Computed values

NpNaRb₂F₆ [C2/m]
functional: r2SCAN+U
formation energy: -3.39 eV/atom

Cs5Au2OI [Immm]
functional: r2SCAN+rVV10
formation energy: -0.91 eV/atom

C₃₇H₂₈O₄ [I4̄]
functional: r2SCAN+rVV10 shifted to the HSE06 gap
refractive index at long wavelengths: 1.79
electronic permittivity: 3.20
refractive index at 589 nm: 1.85
birefringence at long wavelengths: 0.108
birefringence at 589 nm: 0.121
Abbe number: 16

ReFe₃Sr₄O₁₂ [Im3̄m]
functional: r2SCAN+U
field gradient Vzz (Re): 0.00 ×10²¹ V/m²

Au₃PtSr₂Ge₄ [P4̄m2]
functional: r2SCAN
electrons per atom (filled shells, Ge 4p): 3.1
band centre from the Fermi level (filled shells, Ge 4p): -3.40 eV

Au₃MgBa₂ [Fmmm]
functional: r2SCAN
resistivity times mean free path along worst axis: 25.6 ×10⁻¹⁶ Ω m²

Ir₆Ni₅Co [Immm]
functional: r2SCAN
nearest neighbours (Ni–Ir): 2.57 Å
nearest neighbours (Co–Ir): 2.59 Å

CdEu₃O [Pm3̄m]
functional: r2SCAN+rVV10
nearest neighbours (Eu–O): 2.50 Å
nearest neighbours (Eu–Cd): 3.54 Å

CuMg2IrO6 [P21/c]
functional: r2SCAN
nearest neighbours (Cu–O): 1.85 Å
nearest neighbours (Ir–O): 1.91 Å
nearest neighbours (Mg–O): 2.00 Å

BaRhIn6 [P4/mmm]
functional: r2SCAN
interband ε2 (0.5 eV): 60
interband ε2 (0.75 eV): 46
interband ε2 (1 eV): 28
interband ε2 (1.25 eV): 24
interband ε2 (1.5 eV): 20
interband ε2 (2 eV): 20

IrY₂Ge₂ [P4/mbm]
functional: r2SCAN
resistivity times mean free path along worst axis: 21.7 ×10⁻¹⁶ Ω m²

ScSbO₃ [R3m]
functional: r2SCAN
gap slope with pressure: -19.1 meV/GPa
computed gap slope with log volume: 1.56 eV
computed least direct gap slope with log volume: 1.92 eV
hydrostatic bulk modulus: 81.7 GPa

hydrogen bromide phase III
functional: r2SCAN+SOC
valence spin splitting: 0.00 meV
conduction spin splitting: 0.00 meV
conduction spin splitting coefficient α: 0.14 eV Å

AuPtV₆ [Pm3̄]
functional: r2SCAN
plasma frequency: 2.50 eV
rms Fermi velocity: 1.99 ×10⁵ m/s
resistivity times mean free path: 17.3 ×10⁻¹⁶ Ω m²

MgCo2Mn4O12 [C2]
functional: r2SCAN+U+rVV10
gap slope with pressure: -27.2 meV/GPa
computed gap slope with log volume: 1.83 eV
computed least direct gap slope with log volume: 1.55 eV
log moment slope with log volume: 0.47
hydrostatic bulk modulus: 67.3 GPa

Bi₄AuPt₂ [Fd3̄m]
functional: r2SCAN+rVV10
states at the Fermi level per eV per atom of its element (Pt 5d): 0.14
states at the Fermi level per eV per atom of its element (Au 5d): 0.087
states at the Fermi level per eV per atom of its element (Bi 6s): 0.018
states at the Fermi level per eV per atom of its element (Bi 6p): 0.51